Simulation summary

| compound | theory | remark | electron barrier [eV] | hole barrier [eV] |
|---|---|---|---|---|
| Pnma PtSi(100) on Fm-3m ZrO2(111) | r2SCAN+rVV10 with HSE06 band edges | this method failed a lab check: a barrier's change between two metals on one substrate | 1.35 | 3.64 |